First-principles data

Within DFT-r2SCAN, tetragonal NbAu2Ag(110) (P4/mmm) (4.1-Å-thick slab) is found to have an electron work function of 4.40 eV.

perovskite LaTiO3(100) (Pnma) (5.6-Å-thick slab) was studied in DFT-r2SCAN, where its electron work function equals 2.57 eV.

Within mBEEF, tetragonal LaPt3Sb(100) (I4mm) (12.5-Å-thick slab) is found to have an electron work function of 3.97 eV.

monoclinic CoNi2Sn4(001) (C2/m) (10.0-Å-thick slab) was studied in DFT-r2SCAN, where its electron work function equals 4.17 eV.

monoclinic Nb4Ru(100) (C2/m) (12.9-Å-thick slab) was studied in DFT-r2SCAN, where its electron work function equals 3.46 eV.

Within rVV10, a sheet of Hf2TaS4Se2 (C2/m) (3 layers) is found to have an electron work function of 5.30 eV.

tetragonal Y5PdAl4(110) (P4/mmm) (7.5-Å-thick slab) was studied in DFT-r2SCAN, where its electron work function equals 3.65 eV.

The (110) surface of Fe3Pt2Ni5 (P4/mmm) (7.3 Å film) was studied in DFT-PBEsol, where its electron work function equals 4.97 eV.

Within rMS-RPBEl, the (100) surface of SrPt2SnAs (P21/m) (9.1 Å film) is found to have an electron work function of 3.79 eV.

Within DFT-r2SCAN, tetragonal GdTe2(100) (P4/nmm) (6.6-Å-thick slab) is found to have an electron work function of 4.39 eV.

Within DFT-r2SCAN, a (010)-oriented slab of Mg2PtAg3O6 (thickness ≈ 14 Å, indexed as {11-20} in the underlying hexagonal cell, Sr substituted for the outermost Mg) is found to have an electron work function of 3.05 eV.

tetragonal TiMoVO6(100) (P4_2nm) (4.7-Å-thick slab) was studied in DFT-PBEsol, where its electron work function equals 4.96 eV.